DFT results

hcp Zn (P63/mmc)
functional: PBE+D3
remark: without LO-TO splitting
highest zone-center phonon frequency: 171 cm-1
experimental value: highest zone-centre phonon = 4.57 THz (hcp, 80 K, Γ3+ mode)